DFT results

Compound & System & Method & Remark & Result \\
\hline
a free-standing (001) film of 6 cation layers cut from polar orthorhombic (Pca21) HfO2 & polar axis c, with 1 × (O replaced by N on the positive face and H⁺ added on the negative face) per 26 Å² cell & r2SCAN+rVV10 & not checked against measurements & cation sublattice layer spacing L1–L2 (L1 at the positive face of the polarization P) 2.229 Å; cation sublattice layer spacing L2–L3 (L1 at the positive face of the polarization P) 2.543 Å; cation sublattice layer spacing L3–L4 (L1 at the positive face of the polarization P) 2.494 Å; cation sublattice layer spacing L4–L5 (L1 at the positive face of the polarization P) 2.530 Å; cation sublattice layer spacing L5–L6 (L1 at the positive face of the polarization P) 2.486 Å \\
freestanding Hf$_{0.5}$Zr$_{0.5}$O$_2$ membrane with (-111) faces and 8 cation layers, derived from the monoclinic P21/c polymorph & Hf/Zr in alternate layers, double-sided adsorption, 4 H$_2$O per side, cell area 44 Å² & r2SCAN+rVV10 & not checked against measurements; some molecules are loosely bound and turn easily; sensitive to the arrangement of H & distance between cation planes 1 and 2, counting from the side with the higher vacuum potential 3.140 Å; distance between cation planes 2 and 3, counting from the side with the higher vacuum potential 3.149 Å; distance between cation planes 3 and 4, counting from the side with the higher vacuum potential 3.149 Å; distance between cation planes 4 and 5, counting from the side with the higher vacuum potential 3.148 Å; distance between cation planes 5 and 6, counting from the side with the higher vacuum potential 3.149 Å; distance between cation planes 6 and 7, counting from the side with the higher vacuum potential 3.149 Å \\
a free-standing (011) film of 8 cation layers cut from polar orthorhombic (Pca21) ZrO2 & polar axis c, with 3 HF taken up on each face per 38 Å² cell & r2SCAN+rVV10 & not checked against measurements & cation sublattice layer spacing L1–L2 (L1 at the positive face of the polarization P) 1.675 Å; cation sublattice layer spacing L2–L3 (L1 at the positive face of the polarization P) 1.834 Å; cation sublattice layer spacing L3–L4 (L1 at the positive face of the polarization P) 1.805 Å; cation sublattice layer spacing L4–L5 (L1 at the positive face of the polarization P) 1.821 Å; cation sublattice layer spacing L5–L6 (L1 at the positive face of the polarization P) 1.788 Å; cation sublattice layer spacing L6–L7 (L1 at the positive face of the polarization P) 1.809 Å \\